DFT (LDA) gives CoSi (space group Fm-3m) an E_f of 0.1 eV per atom. In the lab, CoSi (P213) shows a formation enthalpy of -100.4 kJ/mol (298 K).
PBE+U gives Mg2CoO3 (space group Immm) an E_f of -2.5 eV per atom.
DFT-PBE predicts that Li2CdSiS4 (space group I-4, #82) has an E_f of -1.0 eV per atom.
DFT-r2SCAN gives PbHfCl6 (space group Pmma, #51) (remark: doubtful: it includes the strain energy of another functional's geometry) an E_f of -1.5 eV per atom.
PBE+D3(BJ) predicts that vanadium(IV) sulfide (space group P-3m1, #164) has an E_f of -1.0 eV per atom.
DFT-PBEsol gives Pb2Hg2SeSTe2 (space group Pmm2, #25) an E_f of -0.1 eV per atom.
DFT-PBE gives W4S3Se5 (space group Cm, #8) (Cm ordering, 40% unlike pairs) (remark: doubtful: it includes the strain energy of another functional's geometry) an E_f of -0.6 eV per atom.
DFT-PBE predicts that Co2WCrO8 (space group P2, #3) has an E_f of -1.6 eV per atom.
DFT-PBE predicts that LaMnCu (space group Imma, #74) (remark: not the ground state) has an E_f of 0.1 eV per atom.
SevenNet-l3i5 (machine-learned potential) gives YInGa2O6 (space group Cm) an E_f of -2.1 eV per atom.
PET-OMAD-S (machine-learned potential) gives AlBP2 (space group Pmma, #51) (remark: doubtful: it includes the strain energy of another functional's geometry) an E_f of 0.2 eV per atom.
DFT-PBEsol predicts that WTi3Si4 (space group Pmm2, #25) (remark: doubtful: it includes the strain energy of another functional's geometry) has an E_f of -0.5 eV per atom.
MACE-MPA-0 (machine-learned potential) gives Pd3Ir3GeSi2 (space group P-6, #174) an E_f of -0.5 eV per atom.
DFT (LDA) predicts that InSb3Se3Te3 (space group Cm) (remark: doubtful: it includes the strain energy of another functional's geometry) has an E_f of -0.2 eV per atom.
DFT-PBE gives Hf2Ta5C7 (space group I4/mmm, #139) an E_f of -0.8 eV per atom.
rVV10 gives 6H-carborundum an E_f of -0.3 eV per atom. When it is measured, the formation enthalpy is -65.2 kJ/mol (6H, 298 K).
DFT-PBE predicts that Mg5Se2Te3 (space group R3m) has an E_f of -1.0 eV per atom.
DFT-r2SCAN gives Nb5Mn5Si6 (space group P31m) (remark: doubtful: it includes the strain energy of another functional's geometry) an E_f of -0.4 eV per atom.
DFT-r2SCAN gives Sc2Ti2O7 (space group Fd-3m, #227) an E_f of -3.5 eV per atom.
MACE-MPA-0+D3(BJ) (machine-learned potential) predicts that Ag2GaAlO4 (space group P-6m2, #187) has an E_f of -1.8 eV per atom.
DFT-PBEsol predicts that FePt2Ni (space group Cmmm) has an E_f of -0.2 eV per atom.
DFT (LDA) predicts that Ta2MoCo9 (space group R3m, #160) has an E_f of -0.3 eV per atom.
DFT-PBEsol predicts that InGaSb2 (space group P3m1, #156) has an E_f of -0.1 eV per atom.
PBE+D3 predicts that Mg4S2SeTe (space group P3m1) (remark: doubtful: it includes the strain energy of another functional's geometry) has an E_f of -1.3 eV per atom.
PBEsol+D3(BJ) gives cadmium difluoride (space group P6222, #180) (remark: doubtful: it relaxed to a cell whose proportions differ from the given one's by over 8%) an E_f of -1.8 eV per atom. Measurements on CdF2 (Fm-3m) find a formation enthalpy of -697.1 kJ/mol (298 K).
SevenNet-l3i5 (machine-learned potential) gives Co3Cu3Sn2 (space group R-3m, #166) an E_f of 0.1 eV per atom.
DFT-PBEsol gives Lu2Pt8GaSb (space group R3m, #160) an E_f of -0.7 eV per atom.
MACE-MPA-0 (machine-learned potential) predicts that WRe (space group Cmmm, #65) has an E_f of 0.1 eV per atom.
DFT (LDA) gives BeSnCTe (space group R3m, #160) (remark: doubtful: it includes the strain energy of another functional's geometry) an E_f of 0.7 eV per atom.
DFT-PBE predicts that NaLaSi4 (space group Pmmm, #47) has an E_f of -0.2 eV per atom.
SevenNet-l3i5+D3(BJ) (machine-learned potential) predicts that LuSi2NbO8 (space group I-4m2) has an E_f of -3.0 eV per atom.
PET-OMat-S (machine-learned potential) predicts that Ni2GeSi (space group P21, #4) has an E_f of -0.3 eV per atom.